A Cl atom (bonded to Hf of the surface) of reacted NbCl5 (split into Cl4Nb (on Hf and O) and Cl (on Hf)) on clean monoclinic HfO2(-111) slab (θ = 0.76 nm⁻²) was studied in PBEsol ΔSCF on r2SCAN+rVV10 geometries (remark: not checked against measurements; other products may be lower), where its ΔBE Cl 2p3/2 vs. gaseous NbCl5 reference averaged over 5 Cl atoms bonded to Nb equals -3.09 eV.